First-principles data

monoclinic Hf2VSeS5 (Cm); rVV10; N(E) within ~0.4 eV of EF: 0.414 states/eV per atom; spin polarisation of the electronic states near the Fermi level: 84.02 %; maximum site-projected spin moment: 1.109 Bohr magnetons; alloy formation enthalpy from the P-31m parent compounds VHf2Se6 and VHf2S6: -0.188 meV/atom
orthorhombic Ba-Ga-Sn compound Ba2Ga3Sn5 (C222), aluminum substitutional on tin (site 1 of 4), 1 in 15; PBEsol; N(E) within ~0.4 eV of EF: 0.457 states/eV per atom
trigonal molybdenum ruthenium nitride (Mo7RuN8) (P3m1), neutral hydrogen in an interstitial position, 32-atom cell; PBEsol; N(E) within ~0.4 eV of EF: 0.363 states/eV per atom
Y8Ge5Te (I-4), Pb substituting for Ge (site 1 of 2), 1 in 10; TM; N(E) within ~0.4 eV of EF: 0.694 states/eV per atom